Simulation summary

According to PBEsol on r2SCAN+rVV10 geometries, a Pca2_1 HfO2 (010) slab in vacuum (6 cation layers) (polarization along c, 2×1 supercell of 53 Å², unpassivated, 2 Al on Hf sites plus 1 V_O, dopants in the central layers) (remark: not checked against measurements; the doped film is only metastable; its sign can depend on which middle layer the dopants took) has a ΔE_vac(doped) − ΔE_vac(undoped), both taken as the originally higher-E_vac face minus the originally lower one of 0.23 eV.
According to r2SCAN on r2SCAN+rVV10 geometries, a slab model of the tetragonal Hf0.5Zr0.5O2 (101) surface (P42/nmc, free-standing, 6 cation layers) (indexed on a 3.6 × 3.6 × 5.2 Å cell, Hf and Zr in alternate planes, with 2 H2O taken up on each face, doped with 1 La for Hf and 1 interstitial H per 45 Å² cell, dopants in the outermost cation layer at the face with the higher vacuum level before doping) (remark: not checked against measurements; sensitive to the arrangement of H) has a ΔE_vac(doped) − ΔE_vac(undoped), both taken as the originally higher-E_vac face minus the originally lower one of -0.91 eV.